ScRhP in P21/m; r²SCAN; Sc 3d orbital occupancy per atom 1.9; occupied Sc 3d band centre relative to EF -2.45 eV; Rh 4d orbital occupancy per atom 8.4; occupied Rh 4d band centre relative to EF -2.90 eV; P 3p orbital occupancy per atom 3.8; occupied P 3p band centre relative to EF -4.37 eV
CsCuRhCl6 in C2, #5; r2SCAN+rVV10; mean atomic volume 28.5 Å3/atom
YZr2Nb in P4/mmm, #123; r²SCAN; elastic constant C11 127 GPa; elastic constant C12 46.6 GPa; elastic constant C13 64.5 GPa; elastic constant C33 87.2 GPa; elastic constant C44 29.0 GPa; elastic constant C66 32.2 GPa
TiNi6Cu in P4/mmm; r²SCAN; formation enthalpy -0.19 eV atom⁻¹
Cr2GeVTe6 in R3, #146; r2SCAN+rVV10; Cr-3d N(EF) per eV per Cr atom 0.31; Ge-4s N(EF) per eV per Ge atom 0.16; Ge-4p N(EF) per eV per Ge atom 0.051; V-3d N(EF) per eV per V atom 1.25; Te-5s N(EF) per eV per Te atom 0.015; Te-5p N(EF) per eV per Te atom 0.23
Sc2ZrRu3 in P-3m1, #164; r²SCAN; optical dielectric constant (real part, 633 nm) 7.5; ε2 at 633 nm 17
Al2Si2O5(OH)4 in Cc; r2SCAN+rVV10; O 2p orbital occupancy per atom 5.1; normalized first moment of the occupied O 2p projected density of states about the VBM -2.90 eV
ZrTiIr in Imma, #74; r²SCAN; shear modulus 82.8 GPa; modulus of elasticity 216 GPa; Poisson ratio 0.31; crystallographic density Dx 10.5 g/cm³; bulk modulus 182 GPa; universal anisotropy index A^U 0.50